First-principles data

Q: What does r²SCAN give for MgAgAl4 (space group C2/m) (+2.4% biaxial strain in the (001) plane)?
A: The softest optical mode frequency at q = 0 (negative if unstable) is 77.72 1/cm.

Task: estimate the GGA-PBEsol result for TaRuAs (space group F-43m).
Answer: theoretical band gap 0.55 eV

Q: What does r²SCAN give for AgCuGa2Se2Te2 (space group C2)?
A: The E_f is -0.42 eV per atom.

Task: estimate the PET-OMAD-S (machine-learned potential) result for chalcopyrite ZnSiN2 (under biaxial strain of +1% in the (001) plane).
Answer: atomic volume 10.3 Å³ per atom

Task: estimate the GGA-PBEsol result for CaCo2O6 (space group P-31m).
Answer: isotropic aggregate VS 3.532 km/s and Debye temperature ΘD from the average sound velocity 527.0 K

Task: estimate the PET-OMat-S (machine-learned potential) result for inverse Heusler Mn2RuSn (space group F-43m) (on the lattice of Mn2FeSn) (remark: without LO-TO splitting).
Answer: ω_max(Γ) 264 1/cm

Task: estimate the LDA result for Sc2SeTe (space group R-3m).
Answer: softest optical mode frequency at q = 0 (negative if unstable) 128.6 1/cm

Q: What does r²SCAN+D4 give for wurtzite ZnSe (under biaxial strain of -1.5% in the (10-10) plane)?
A: The softest optical mode frequency at q = 0 (negative if unstable) is 51.04 1/cm, the direction-averaged optical dielectric constant is 6.278 and the static refractive index n(0) averaged over directions is 2.506.
In the lab, unstrained ZnSe (F-43m) shows an electronic permittivity of 5.7 and a refractive index of 2.44 (in the infrared).

Task: estimate the GGA-PBEsol result for MgFeGa (space group I4mm) (remark: not the ground state; without LO-TO splitting).
Answer: ω_max(Γ) 293 1/cm

Q: What does r²SCAN+SOC give for Na2MgSnTe4 (space group P2/m)?
A: The atomic volume is 29.8 Å³ per atom.

Task: estimate the r²SCAN result for La3Y3Bi3Te2Se (space group Cm) (at 3 GPa) (remark: without LO-TO splitting).
Answer: ω_max(Γ) 170 1/cm

Q: What does SevenNet-0 (machine-learned potential) give for Cs2Li4BiSb (space group Pmm2)?
A: The isotropic aggregate VS is 1.499 km/s and the Debye temperature ΘD from the average sound velocity is 155.0 K.

Task: estimate the LDA result for Ga2SnS (space group I-42d).
Answer: single-crystal elastic constant C44 38.64 GPa, highest phonon frequency at q = 0 for the cell used in the calculation 273.3 1/cm, Poisson's ratio from the Hill-averaged bulk and shear moduli 0.280, polycrystalline longitudinal sound velocity 4.356 km/s, isotropic aggregate VS 2.408 km/s and Debye temperature ΘD from the average sound velocity 277.6 K

Task: estimate the r²SCAN result for SrMg2AsBi (space group P3m1).
Answer: E_f -0.93 eV per atom

Task: estimate the LDA result for LiCaBN2 (space group I-4m2).
Answer: theoretical band gap 2.37 eV

Task: estimate the PET-OMAD-S (machine-learned potential) result for Ir2SbAsSe2 (space group P2_1) (-1.5% uniaxial strain parallel to [001]).
Answer: ΔE vs. the undeformed cell 3.433 meV atom⁻¹ and σ_uniaxial (tensile > 0) -3.948 GPa